compound  symmetry  case  theory  result
Sc5HfN5  C2/m, no. 12  at a pressure of 3 GPa  HSE06  calculated VBM–CBM gap 0.0 eV
SrFeCr2O8  P-3m1, no. 164  -2% axial strain in the [11-20] direction  r²SCAN  D(E) averaged from about 0.4 eV below to about 0.4 eV above EF 0.242 states/eV per atom; spin polarization P close to the Fermi level -99.47 %; largest atomic spin magnetic moment 3.775 μB; energy relative to the unstrained structure 1.497 meV per atom; uniaxial stress (tension positive) -1.749 GPa
Zr4Co3NiSi4  I-42m, no. 121  under biaxial strain of +1.5% in the (001) plane, other dimensions fixed  SevenNet-0 (machine-learned potential)  energy relative to the unstrained structure 7.547 meV per atom; mean biaxial stress (tension positive) 4.742 GPa
Cu3AgPb2Te6  P1  +3% uniaxial strain along [001]  SevenNet-0 (machine-learned potential)  mean atomic volume 32 A^3/atom